{"compound": "InSb (indium(III) antimonide)", "system": "tin dopant on an indium site (Sn_In), at the chemical-potential limit giving the lowest formation energy, Δμ(Sn) = -0.01 eV, Δμ(In) = -0.41 eV (elemental references)", "method": "r²SCAN+rVV10 with HSE06 band edges", "remark": "an unsure finite-size correction; not checked against measurements", "formation energy with Fermi level at valence band top (charge +1) [eV]": -0.22, "formation energy with Fermi level in mid gap [eV]": -0.04}
{"compound": "V8N", "space_group": "P42/mnm, no. 136", "method": "rev-vdW-DF2", "highest phonon frequency, without LO-TO splitting [cm-1]": 716, "zero-point energy [eV/atom]": 0.050, "vibrational entropy at 298 K per mole of formula units [J/(mol K)]": 207.6}